Relaxed structures from a DFT study of CH3OH adsorbed on Si/Ti-terminated C54-TiSi2(131) (axes a < b < c)

They can include metastable forms and reference structures, such as a clean host or a free molecule. Learned potentials proposed many of the starting structures, and made any amorphous part.

A slab (CH4OSi48Ti24), relaxed in rev-vdW-DF2 with the first 36 atoms held:
78
Lattice="11.2998 0 0 -0.3276 9.7828 0 0 0 25" pbc="T T F"
Ti 2.534 0.134 6.02
Si -0.004 1.211 6
Si 8.731 2.317 6.04
Ti 6.192 3.394 6.02
Si 3.653 4.472 6
Si 1.088 5.578 6.04
Ti 9.849 6.655 6.02
Si 7.311 7.733 6
Si 4.746 8.839 6.04
Si 6.667 0.95 6.575
Si 4.103 2.057 6.615
Ti 1.564 3.134 6.596
Si 10.325 4.211 6.575
Si 7.76 5.317 6.615
Ti 5.221 6.395 6.596
Si 2.682 7.472 6.575
Si 0.117 8.578 6.615
Ti 8.879 9.656 6.596
Si 4.083 0.167 8.302
Si 1.518 1.274 8.342
Ti 10.279 2.351 8.322
Si 7.74 3.428 8.302
Si 5.175 4.535 8.342
Ti 2.636 5.612 8.322
Si 0.098 6.689 8.302
Si 8.832 7.796 8.342
Ti 6.294 8.873 8.322
Si 8.189 1.013 8.918
Ti 5.651 2.09 8.898
Si 3.112 3.168 8.878
Si 0.547 4.274 8.918
Ti 9.308 5.351 8.898
Si 6.769 6.428 8.878
Si 4.204 7.535 8.918
Ti 1.666 8.612 8.898
Si 10.427 9.69 8.878
Si 0.515 2.391 10.625
Si 4.172 5.652 10.62
Si 7.829 8.912 10.622
Si 5.601 0.262 10.683
Ti 3.046 1.331 10.683
Si 9.259 3.519 10.681
Ti 6.706 4.59 10.67
Si 1.618 6.782 10.683
Ti 10.358 7.851 10.686
Ti 9.734 1.039 11.202
Si 7.229 2.15 11.195
Ti 2.088 4.303 11.209
Si 10.887 5.406 11.177
Ti 5.746 7.568 11.21
Si 3.245 8.671 11.18
Si 0.952 0.002 11.279
Si 4.615 3.265 11.298
Si 8.261 6.522 11.279
Ti 7.135 0.274 12.89
Si 4.685 1.288 12.901
Ti 10.786 3.541 12.889
Si 8.336 4.534 12.893
Si 5.622 5.721 12.936
Ti 3.148 6.812 12.895
Si 0.695 7.811 12.917
Si 1.974 2.465 12.969
Si 9.282 8.993 12.969
Ti 2.558 0.004 13.442
Ti 9.865 6.522 13.431
Si -0.036 1.048 13.489
Si 8.763 2.082 13.511
Ti 6.206 3.269 13.531
Si 3.575 4.325 13.49
Si 1.087 5.382 13.511
Si 7.278 7.558 13.498
Si 4.762 8.635 13.527
O 6.099 3.596 15.631
H 5.261 4.079 15.791
H 8.037 3.479 16.285
H 7.353 5.143 16.293
C 7.149 4.083 16.506
H 6.844 3.94 17.551

A slab (CH4OSi48Ti24), relaxed in rev-vdW-DF2 with the first 36 atoms held:
78
Lattice="11.2998 0 0 -0.3276 9.7828 0 0 0 25" pbc="T T F"
Ti 2.534 0.134 6.02
Si -0.004 1.211 6
Si 8.731 2.317 6.04
Ti 6.192 3.394 6.02
Si 3.653 4.472 6
Si 1.088 5.578 6.04
Ti 9.849 6.655 6.02
Si 7.311 7.733 6
Si 4.746 8.839 6.04
Si 6.667 0.95 6.575
Si 4.103 2.057 6.615
Ti 1.564 3.134 6.596
Si 10.325 4.211 6.575
Si 7.76 5.317 6.615
Ti 5.221 6.395 6.596
Si 2.682 7.472 6.575
Si 0.117 8.578 6.615
Ti 8.879 9.656 6.596
Si 4.083 0.167 8.302
Si 1.518 1.274 8.342
Ti 10.279 2.351 8.322
Si 7.74 3.428 8.302
Si 5.175 4.535 8.342
Ti 2.636 5.612 8.322
Si 0.098 6.689 8.302
Si 8.832 7.796 8.342
Ti 6.294 8.873 8.322
Si 8.189 1.013 8.918
Ti 5.651 2.09 8.898
Si 3.112 3.168 8.878
Si 0.547 4.274 8.918
Ti 9.308 5.351 8.898
Si 6.769 6.428 8.878
Si 4.204 7.535 8.918
Ti 1.666 8.612 8.898
Si 10.427 9.69 8.878
Si 0.516 2.391 10.627
Si 4.172 5.654 10.625
Si 7.829 8.912 10.623
Si 5.603 0.262 10.683
Ti 3.045 1.331 10.683
Si 9.26 3.518 10.679
Ti 6.706 4.591 10.672
Si 1.62 6.782 10.682
Ti 10.359 7.851 10.686
Ti 9.734 1.038 11.202
Si 7.226 2.152 11.2
Ti 2.087 4.304 11.202
Si 10.889 5.407 11.176
Ti 5.747 7.567 11.216
Si 3.247 8.671 11.181
Si 0.954 0 11.275
Si 4.612 3.267 11.287
Si 8.262 6.522 11.283
Ti 7.137 0.276 12.89
Si 4.683 1.29 12.9
Ti 10.789 3.543 12.89
Si 8.343 4.528 12.884
Ti 3.151 6.811 12.895
Si 0.699 7.806 12.913
Si 1.983 2.474 12.975
Si 5.633 5.723 12.951
Si 9.283 8.994 12.972
Ti 2.557 0.005 13.44
Ti 9.869 6.519 13.432
Si -0.025 1.043 13.477
Si 8.789 2.063 13.522
Ti 6.205 3.272 13.524
Si 3.593 4.32 13.479
Si 1.102 5.373 13.518
Si 7.287 7.564 13.5
Si 4.76 8.64 13.529
O 6.475 3.363 15.624
H 7.306 2.881 15.821
H 5.332 4.937 16.267
H 7.097 5.251 16.305
C 6.312 4.508 16.504
H 6.338 4.168 17.548

A slab (CH4OSi48Ti24), relaxed in rev-vdW-DF2 with the first 36 atoms held:
78
Lattice="11.2998 0 0 -0.3276 9.7828 0 0 0 25" pbc="T T F"
Ti 2.534 0.134 6.02
Si -0.004 1.211 6
Si 8.731 2.317 6.04
Ti 6.192 3.394 6.02
Si 3.653 4.472 6
Si 1.088 5.578 6.04
Ti 9.849 6.655 6.02
Si 7.311 7.733 6
Si 4.746 8.839 6.04
Si 6.667 0.95 6.575
Si 4.103 2.057 6.615
Ti 1.564 3.134 6.596
Si 10.325 4.211 6.575
Si 7.76 5.317 6.615
Ti 5.221 6.395 6.596
Si 2.682 7.472 6.575
Si 0.117 8.578 6.615
Ti 8.879 9.656 6.596
Si 4.083 0.167 8.302
Si 1.518 1.274 8.342
Ti 10.279 2.351 8.322
Si 7.74 3.428 8.302
Si 5.175 4.535 8.342
Ti 2.636 5.612 8.322
Si 0.098 6.689 8.302
Si 8.832 7.796 8.342
Ti 6.294 8.873 8.322
Si 8.189 1.013 8.918
Ti 5.651 2.09 8.898
Si 3.112 3.168 8.878
Si 0.547 4.274 8.918
Ti 9.308 5.351 8.898
Si 6.769 6.428 8.878
Si 4.204 7.535 8.918
Ti 1.666 8.612 8.898
Si 10.427 9.69 8.878
Si 0.514 2.39 10.622
Si 4.173 5.652 10.625
Si 7.829 8.913 10.621
Si 5.603 0.26 10.683
Ti 3.043 1.329 10.686
Si 9.259 3.523 10.683
Ti 6.704 4.591 10.683
Si 1.616 6.78 10.682
Ti 10.363 7.851 10.67
Ti 9.731 1.046 11.21
Si 7.23 2.148 11.18
Ti 2.091 4.3 11.202
Si 10.886 5.41 11.195
Ti 5.745 7.564 11.209
Si 3.245 8.667 11.177
Si 0.946 0 11.279
Si 4.61 3.263 11.279
Si 8.273 6.526 11.298
Ti 7.133 0.29 12.895
Si 4.681 1.289 12.917
Ti 10.792 3.534 12.89
Si 8.342 4.549 12.901
Ti 3.144 6.802 12.889
Si 0.694 7.795 12.893
Si 9.28 8.982 12.937
Si 1.968 2.471 12.969
Si 5.632 5.726 12.969
Ti 2.55 0 13.432
Ti 6.216 3.265 13.442
Si 11.263 1.037 13.498
Si 8.747 2.113 13.527
Si 3.622 4.309 13.489
Si 1.122 5.342 13.511
Ti 9.864 6.529 13.531
Si 7.234 7.585 13.49
Si 4.745 8.643 13.511
O 9.76 6.852 15.631
H 8.927 7.342 15.796
H 0.394 6.703 16.288
H -0.264 8.377 16.302
C 10.816 7.319 16.511
H 10.507 7.176 17.554

A slab (CH4OSi48Ti24), relaxed in rev-vdW-DF2 with the first 36 atoms held:
78
Lattice="11.2998 0 0 -0.3276 9.7828 0 0 0 25" pbc="T T F"
Ti 2.534 0.134 6.02
Si -0.004 1.211 6
Si 8.731 2.317 6.04
Ti 6.192 3.394 6.02
Si 3.653 4.472 6
Si 1.088 5.578 6.04
Ti 9.849 6.655 6.02
Si 7.311 7.733 6
Si 4.746 8.839 6.04
Si 6.667 0.95 6.575
Si 4.103 2.057 6.615
Ti 1.564 3.134 6.596
Si 10.325 4.211 6.575
Si 7.76 5.317 6.615
Ti 5.221 6.395 6.596
Si 2.682 7.472 6.575
Si 0.117 8.578 6.615
Ti 8.879 9.656 6.596
Si 4.083 0.167 8.302
Si 1.518 1.274 8.342
Ti 10.279 2.351 8.322
Si 7.74 3.428 8.302
Si 5.175 4.535 8.342
Ti 2.636 5.612 8.322
Si 0.098 6.689 8.302
Si 8.832 7.796 8.342
Ti 6.294 8.873 8.322
Si 8.189 1.013 8.918
Ti 5.651 2.09 8.898
Si 3.112 3.168 8.878
Si 0.547 4.274 8.918
Ti 9.308 5.351 8.898
Si 6.769 6.428 8.878
Si 4.204 7.535 8.918
Ti 1.666 8.612 8.898
Si 10.427 9.69 8.878
Si 0.515 2.391 10.627
Si 4.172 5.654 10.625
Si 7.829 8.912 10.623
Si 5.603 0.262 10.683
Ti 3.045 1.331 10.683
Si 9.26 3.518 10.679
Ti 6.706 4.591 10.672
Si 1.62 6.782 10.682
Ti 10.358 7.851 10.686
Ti 9.734 1.038 11.203
Si 7.226 2.152 11.2
Ti 2.087 4.304 11.202
Si 10.889 5.407 11.176
Ti 5.746 7.567 11.216
Si 3.246 8.67 11.181
Si 0.953 0 11.275
Si 4.612 3.267 11.287
Si 8.262 6.522 11.283
Ti 7.136 0.275 12.89
Si 4.683 1.29 12.899
Ti 10.789 3.543 12.891
Si 8.342 4.528 12.885
Ti 3.15 6.811 12.895
Si 0.699 7.806 12.913
Si 1.982 2.474 12.975
Si 5.633 5.723 12.951
Si 9.283 8.994 12.972
Ti 2.557 0.004 13.44
Ti 9.868 6.519 13.432
Si -0.025 1.043 13.477
Si 8.788 2.064 13.523
Ti 6.204 3.271 13.523
Si 3.593 4.32 13.479
Si 1.101 5.373 13.518
Si 7.287 7.563 13.5
Si 4.76 8.639 13.529
O 6.465 3.363 15.625
H 7.299 2.89 15.83
H 5.291 4.916 16.263
H 7.051 5.255 16.327
C 6.274 4.499 16.51
H 6.291 4.153 17.552

A slab (CH4OSi48Ti24), relaxed in rev-vdW-DF2 with the first 36 atoms held:
78
Lattice="11.2998 0 0 -0.3276 9.7828 0 0 0 25" pbc="T T F"
Ti 2.534 0.134 6.02
Si -0.004 1.211 6
Si 8.731 2.317 6.04
Ti 6.192 3.394 6.02
Si 3.653 4.472 6
Si 1.088 5.578 6.04
Ti 9.849 6.655 6.02
Si 7.311 7.733 6
Si 4.746 8.839 6.04
Si 6.667 0.95 6.575
Si 4.103 2.057 6.615
Ti 1.564 3.134 6.596
Si 10.325 4.211 6.575
Si 7.76 5.317 6.615
Ti 5.221 6.395 6.596
Si 2.682 7.472 6.575
Si 0.117 8.578 6.615
Ti 8.879 9.656 6.596
Si 4.083 0.167 8.302
Si 1.518 1.274 8.342
Ti 10.279 2.351 8.322
Si 7.74 3.428 8.302
Si 5.175 4.535 8.342
Ti 2.636 5.612 8.322
Si 0.098 6.689 8.302
Si 8.832 7.796 8.342
Ti 6.294 8.873 8.322
Si 8.189 1.013 8.918
Ti 5.651 2.09 8.898
Si 3.112 3.168 8.878
Si 0.547 4.274 8.918
Ti 9.308 5.351 8.898
Si 6.769 6.428 8.878
Si 4.204 7.535 8.918
Ti 1.666 8.612 8.898
Si 10.427 9.69 8.878
Si 0.515 2.39 10.626
Si 4.173 5.655 10.627
Si 7.831 8.909 10.621
Si 5.604 0.261 10.68
Ti 3.044 1.331 10.681
Si 9.26 3.518 10.68
Ti 6.705 4.592 10.673
Si 1.62 6.782 10.682
Ti 10.359 7.85 10.684
Ti 9.733 1.037 11.201
Si 7.226 2.155 11.205
Ti 2.088 4.302 11.201
Si 10.889 5.406 11.178
Ti 5.746 7.568 11.22
Si 3.247 8.671 11.179
Si 0.953 -0.001 11.275
Si 4.614 3.265 11.289
Si 8.265 6.519 11.285
Ti 7.14 0.27 12.883
Si 4.68 1.29 12.892
Ti 10.79 3.541 12.89
Si 8.339 4.521 12.894
Ti 3.151 6.815 12.897
Si 0.697 7.804 12.912
Si 1.982 2.474 12.977
Si 5.634 5.726 12.965
Si 9.287 8.992 12.971
Ti 2.556 0.004 13.435
Ti 9.868 6.516 13.437
Si -0.024 1.042 13.479
Si 8.79 2.056 13.526
Ti 6.198 3.271 13.53
Si 3.594 4.323 13.471
Si 1.105 5.37 13.52
Si 7.292 7.563 13.495
Si 4.76 8.649 13.536
O 6.295 2.949 15.627
H 7.003 2.273 15.718
H 4.785 1.718 16.407
H 4.469 3.483 16.385
C 5.224 2.713 16.575
H 5.617 2.802 17.596
